DFT results

1. gaseous ScI2, name: scandium diiodide: r2SCAN-D4//ωB97X-D3(BJ) (remark: not checked against measurements; not a one-electron transition, so may not be a spectrum's first strong band; probably a little low, as the bonds to iodine come out too short) vertical electron affinity 1.72 eV, anion vertical detachment energy 1.74 eV
2. gaseous Co(allyl)(CO)2, name: (allyl)dicarbonylcobalt: B2GP-PLYP-D3(BJ)//ωB97X-D3(BJ) (remark: not checked against measurements) vertical electron affinity -0.12 eV
3. gaseous HfCl2I, name: dichloroiodohafnium: r2SCAN-D4//ωB97X-D3(BJ) (remark: not checked against measurements; probably a little low, as the bonds to iodine come out too short) vertical electron affinity 1.10 eV, anion vertical detachment energy 1.23 eV
4. gaseous TiI3, name: titanium triiodide: r2SCAN-D4//ωB97X-D3(BJ) (remark: not checked against measurements; probably a little low, as the bonds to iodine come out too short) vertical electron affinity 1.90 eV, anion vertical detachment energy 2.52 eV
5. gaseous CrS3, name: chromium trisulfide: ωB97M-V//ωB97X-D3(BJ) (remark: not checked against measurements; spin-contaminated; not a one-electron transition, so may not be a spectrum's first strong band) vertical electron affinity 3.50 eV, anion vertical detachment energy 3.66 eV
6. gaseous WI3, name: tungsten triiodide: r2SCAN-D4//ωB97X-D3(BJ) (remark: not checked against measurements; probably a little low, as the bonds to iodine come out too short) vertical electron affinity 1.88 eV, anion vertical detachment energy 2.56 eV
7. gaseous GeBrI3, name: bromotriiodogermane: ωB97M-V//ωB97X-D3(BJ) (remark: not checked against measurements; probably a little low, as the bonds to iodine come out too short) vertical electron affinity 1.68 eV, anion vertical detachment energy 3.09 eV
8. gaseous Nb(OH)2, name: dihydroxoniobium: B2GP-PLYP-D3(BJ)//ωB97X-D3(BJ) (remark: not checked against measurements; spin-contaminated) vertical electron affinity 0.29 eV, adiabatic electron affinity 0.34 eV, anion vertical detachment energy 0.32 eV
9. gaseous RuOI2, name: diiodooxoruthenium: B2GP-PLYP-D3(BJ)//ωB97X-D3(BJ) (remark: not checked against measurements; a ground state's spin is unsure; probably a little low, as the bonds to iodine come out too short) vertical electron affinity 2.49 eV
10. gaseous WO, name: tungsten monoxide: PBE0-D3(BJ)//ωB97X-D3(BJ) (remark: not checked against measurements; includes a large, rough spin-orbit shift; a ground state's spin is unsure) vertical electron affinity 0.99 eV, adiabatic electron affinity 1.05 eV
11. gaseous Ir(CO)(N2), name: carbonyl(dinitrogen)iridium: CCSD(T)//ωB97X-D3(BJ) (remark: not checked against measurements; includes a large, rough spin-orbit shift) vertical electron affinity 1.31 eV, adiabatic electron affinity 1.64 eV, anion vertical detachment energy 2.10 eV
12. gaseous CoI(CO), name: carbonyliodocobalt: PBE0-D3(BJ)//ωB97X-D3(BJ) (remark: not checked against measurements; probably a little low, as the bonds to iodine come out too short) vertical electron affinity 1.45 eV, anion vertical detachment energy 1.94 eV